With r2SCAN, we obtain for a monoclinic NiAu31Tl15GeAs4P28(0 0 1) slab in Pm (slab: large) an adsorption energy of H by r2SCAN of -0.01 eV.

With r2SCAN, we obtain for a tetragonal Mn2IrAu(0 0 1) slab in P4/nmm (slab: large) an adsorption energy of H by r2SCAN of 0.11 eV, an adsorption energy of O by r2SCAN of 2.28 eV and an adsorption energy of H less that of O by r2SCAN of -2.17 eV.

With r2SCAN, we obtain for a tetragonal CuPd7S8(1 0 0) slab in P-4 (slab: large) an adsorption energy of H by r2SCAN of -0.59 eV, an adsorption energy of S by r2SCAN of -0.70 eV and an adsorption energy of H less that of S by r2SCAN of 0.11 eV.

With r2SCAN, we obtain for a tetragonal Fe8CuGa(0 0 1) slab in P4/mmm (slab: large) an adsorption energy of H by r2SCAN of -0.43 eV, an adsorption energy of N by r2SCAN of -1.46 eV and an adsorption energy of H less that of N by r2SCAN of 1.03 eV.

Calculations on monoclinic MgZr2Ta3C6 in C2/m (slab: large) with r2SCAN yield an adsorption energy of H by r2SCAN of -0.48 eV, an adsorption energy of S by r2SCAN of -1.23 eV and an adsorption energy of H less that of S by r2SCAN of 0.75 eV.

With r2SCAN, we obtain for the (001) surface of YPaAs2 in P4/nmm (slab: large) an adsorption energy of H by r2SCAN of 0.74 eV, an adsorption energy of CO by r2SCAN of -0.73 eV and an adsorption energy of H less that of CO by r2SCAN of 1.47 eV.

With r2SCAN, we obtain for a hexagonal Mo8Pd4CN5(0001) slab in P-6m2 (slab: large) an adsorption energy of H by r2SCAN of -0.37 eV, an adsorption energy of S by r2SCAN of -1.39 eV and an adsorption energy of H less that of S by r2SCAN of 1.01 eV.

With r2SCAN, we obtain for an orthorhombic CuGa(0 1 1) slab in Pnma (slab: large) an adsorption energy of H by r2SCAN of -0.05 eV, an adsorption energy of CO by r2SCAN of -0.80 eV and an adsorption energy of H less that of CO by r2SCAN of 0.75 eV.